Simulation summary

r2SCAN + SOC predicts that (NH4)2SeBr6 [Fm-3m, no. 225] has a r2SCAN band gap with spin-orbit coupling of 1.65 eV.

DFT-r2SCAN predicts that YMgB [Cmcm, no. 63] (remark: metallic, and in good metals electrons carry most of the heat) has a Pugh ratio (K/G) of 1.32, a P-wave velocity V_P of 5.73 km s⁻¹, a transverse elastic wave velocity v_t of 3.52 km s⁻¹, an average speed of sound of 3.88 km s⁻¹, a Debye temperature (Θ_D) of 431 K and a minimum lattice thermal conductivity κ_min of 0.99 W m-1 K-1.

r2SCAN+rVV10 predicts that NdGdH2Cl4 [P-6m2, no. 187] has an energy separation to the next valence band of the same spin of 0.24 eV.

DFT-r2SCAN predicts that HfBe [Cmcm, no. 63] has a spectral extent of optical hyperbolicity of 0.00 eV and an average interband ε₂ between 800 and 2500 nm of 32.